1. (1 0 0) BaAl<sub>2</sub>S<sub>4</sub> surface [P4/nbm], d<sub>slab</sub> = 3.8 Å: HSE06 average distance from each atom to its closest neighbor 2.394 angstrom, film thickness t from the outermost nuclear positions 2.206 angstrom, smallest interatomic separation 2.262 angstrom
2. (1 0 0) NbW<sub>2</sub>Mo<sub>8</sub> surface [C2/m], d<sub>slab</sub> = 16.8 Å: r2SCAN average distance from each atom to its closest neighbor 2.627 angstrom, film thickness t from the outermost nuclear positions 15.96 angstrom, smallest interatomic separation 2.410 angstrom
3. V5RuFe4 [P4/mmm], (101) surface, 8.5 Å film: PBEsol (remark: doubtful) average distance from each atom to its closest neighbor 2.350 angstrom, film thickness t from the outermost nuclear positions 7.597 angstrom, smallest interatomic separation 2.243 angstrom
4. GaNbO4 [Pnc2], (010) surface, 4.7 Å film: HSE06 average distance from each atom to its closest neighbor 1.796 angstrom, film thickness t from the outermost nuclear positions 4.800 angstrom, smallest interatomic separation 1.685 angstrom
5. Sr2CaIr [Pnma], (010) surface, 4.8 Å film: r2SCAN average distance from each atom to its closest neighbor 2.957 angstrom, film thickness t from the outermost nuclear positions 3.538 angstrom, smallest interatomic separation 2.906 angstrom
6. LaRhGe, (11-20) film, about 8 Å thick (on the ordered crystal's own axes), with Pb for the outermost Ge: PBEsol average distance from each atom to its closest neighbor 2.656 angstrom, vertical height h between the lowest and highest atoms 7.856 angstrom, substituent–host NN distance in the slab 2.710 angstrom
7. LaRhGa [P4/nmm], (100) surface, 8.6 Å film: r2SCAN average distance from each atom to its closest neighbor 2.631 angstrom, film thickness t from the outermost nuclear positions 6.793 angstrom, smallest interatomic separation 2.508 angstrom
8. (0 1 0) Sc<sub>6</sub>SbSe<sub>5</sub> surface [C2/m], d<sub>slab</sub> = 5.8 Å: r2SCAN average distance from each atom to its closest neighbor 2.667 angstrom, film thickness t from the outermost nuclear positions 4.012 angstrom, smallest interatomic separation 2.549 angstrom
9. (1 0 0) SrTiIr surface [P4/nmm], d<sub>slab</sub> = 8.6 Å: r2SCAN average distance from each atom to its closest neighbor 2.677 angstrom, film thickness t from the outermost nuclear positions 6.335 angstrom, smallest interatomic separation 2.388 angstrom
10. (0 1 0) CoNiB surface [Fdd2], d<sub>slab</sub> = 6.9 Å: PBEsol average distance from each atom to its closest neighbor 1.928 angstrom, film thickness t from the outermost nuclear positions 5.657 angstrom, smallest interatomic separation 1.894 angstrom
11. SnSSe [C2/m], sheet, 1 layer: HSE06+D3 average distance from each atom to its closest neighbor 2.609 angstrom, vertical height h between the lowest and highest atoms 3.197 angstrom, unit-cell parameter a 3.732 angstrom, b 6.448 angstrom
12. HfTiSi, slab model of the (101) surface, thickness ≈ 10 Å, indices referred to the ordered cell, Zr substituted for the outermost Ti: PBEsol average distance from each atom to its closest neighbor 2.653 angstrom, vertical height h between the lowest and highest atoms 8.965 angstrom, substituent–host NN distance in the slab 2.690 angstrom
13. (1 0 1) Sc<sub>5</sub>PtAu<sub>4</sub> surface [P4/mmm], d<sub>slab</sub> = 6.6 Å: r2SCAN average distance from each atom to its closest neighbor 2.732 angstrom, film thickness t from the outermost nuclear positions 5.585 angstrom, smallest interatomic separation 2.590 angstrom
14. (0 1 0) Ba<sub>2</sub>Cu<sub>2</sub>HfS<sub>5</sub> surface [C2/m], d<sub>slab</sub> = 3.9 Å: r2SCAN average distance from each atom to its closest neighbor 2.406 angstrom, film thickness t from the outermost nuclear positions 2.778 angstrom, smallest interatomic separation 2.178 angstrom
15. (0 1 0) La<sub>2</sub>FeGe<sub>4</sub> surface [Amm2], d<sub>slab</sub> = 8.7 Å: PBEsol average distance from each atom to its closest neighbor 2.549 angstrom, film thickness t from the outermost nuclear positions 6.956 angstrom, smallest interatomic separation 2.227 angstrom
16. NiAu2Zn, (110) film, about 8 Å thick, with Pd for the outermost Au: PBEsol average distance from each atom to its closest neighbor 2.462 angstrom, vertical height h between the lowest and highest atoms 6.162 angstrom, substituent–host NN distance in the slab 2.503 angstrom